Computed values

Within r2SCAN+rVV10, for the best-conducting or the mean polarisation, InBN [Pca21] is found to have an energy of the lowest plasmon for the best-conducting or the mean polarisation of 4.86 eV.
Ti2Ni-type Hf2Rh was studied in DFT-r2SCAN, where its volume equals 19.4 Å³/atom.
θ-Al2O3 [C2/m] was studied in a calculation of effective masses (r2SCAN on HSE06's structure, without spin-orbit coupling), where its hole mass in the lightest direction equals 2.51 mₑ, its hole mass in the heaviest direction equals 6.22 mₑ, its holes' distance to the next band at their edge equals 0.76 eV, its electrons' least distance to the next band, among the states near their edge equals 2.55 eV and its holes' least distance to the next band, among the states near their edge equals 0.62 eV.
Within r2SCAN, of the electrons alone, at long wavelengths, Na2TaSbO6 [P21/m] is found to have a refractive index of 2.031 and a birefringence of 0.034.